- wet-etch reaction in which aqueous OH⁻ breaks the Si-Si bond of silicon modeled as a Si(SiH3)2F-SiH3 cluster, with 3 extra explicit water molecules and 1 M etchant, via an associative route: PBE0-D3(BJ)/SMD//B3LYP-D4 (remark: this method missed its lab check; no saddle was found, so a constrained structure stands in for it) Gibbs energy of the second transition state relative to the separated reactants (Si-Si breaks, 25 °C) 21.4 kJ/mol
- bare Cu(111) slab, C atom (bonded to 2 O and C) of intact adsorbed EtCOOH, adsorbate coverage of 1.14 per nm²: RPBE ΔSCF on r2SCAN+rVV10 geometries (remark: not checked against measurements) core-level C 1s binding-energy shift (relative to C bonded to 2 O and C in gaseous EtCOOH, after adding the adsorbate-free surface's work function) -2.52 eV